| crystal | space group | system | theory | remark | result |
|---|---|---|---|---|---|
| La₂AgAu₃Sn₄ | P-4m2, No. 115 | neutral antisite silver on the tin sublattice (Ag_Sn) (site 2 of 3), 30-atom cell, chemical potentials of the pure elements | PET-OMat-S (machine-learned potential) | - | ΔEf 0.37 eV |
| Cs₂CaI₄ | I4/mmm, No. 139 | (100)-oriented surface, 12.1 Å thick layer | PBEsol | - | CBM depth below vacuum 1.77 eV |
| CaMg2Zn9 | C2/m | Hg substituting for Zn (site 2 of 3), 1 in 27 | GAM | - | near-Fermi-level density of states (DOS, window half-width ≈ 0.4 eV) 0.277 states/eV per atom |
| MgH6Cu3O6Cl2 | P-3m1 | neutral Cu vacancy, 36-atom cell | WC | doubtful: the moment doesn't fit the electron count, so bands are partly filled on this k-mesh | net spin magnetic moment per cell 0.893 μ_B; largest single-site spin moment (m_max) 0.579 μ_B |
| orthorhombic nickel diselenide | - | (001)-oriented surface, 9.1 Å thick layer | PET-OMat-S (machine-learned potential) | - | γ_surf 0.44 J m-2 |
| Ti₃Ga | Pmmn, No. 59 | (100)-oriented surface, 4.6 Å thick layer | HSE06 | doubtful: it includes the strain energy of another functional's geometry | γ_surf 2.14 J m-2 |
| TiNiSi4 | C2/m | neutral Ni-on-Si antisite (next to 1 Ni, 3 Si and 3 Ti), 36-atom cell | BEEF-vdW | - | near-Fermi-level density of states (DOS, window half-width ≈ 0.4 eV) 0.389 states/eV per atom |
| Hf₅Fe₄Al | P4/mmm, No. 123 | - | PBEsol | - | near-Fermi-level density of states (DOS, window half-width ≈ 0.2 eV) 0.575 states/eV per atom; Hill shear modulus 61.63 GPa; VRH Young's modulus 164.1 GPa; C11 264.0 GPa; C12 88.44 GPa; C13 138.1 GPa |
| In₂Ga₃As₄Sb | Cm, No. 8 | neutral gallium monovacancy (V_Ga) (next to 2 As and 2 Sb), 30-site supercell | HSE06 | - | calculated occupied-unoccupied gap 0.000 eV |
| VNi₅ | Cmmm, No. 65 | (100)-oriented surface, 7.0 Å thick layer | r²SCAN | - | electron work function 4.81 eV |
| Sr6AlInO2 | Fm-3m | - | vdW-DF3-opt2 | - | near-Fermi-level density of states (DOS, window half-width ≈ 0.4 eV) 0.697 states/eV per atom; formation energy referenced to the Pm-3m phases of Sr₃InO and Sr₃AlO 0.510 meV atom⁻¹ |
| SrRhCoAs2 | I-4m2 | (100) surface, 5.9 Å film | PBEsol | - | electron work function 4.03 eV |